crystal  symmetry  functional  surface energy [J/m²]
orthorhombic potassium hafnium oxide K₂HfO₃(010)  Pnma  r²SCAN  0.50
tetragonal niobium nitride Nb₂N₃(100)  P-4m2  r²SCAN  1.73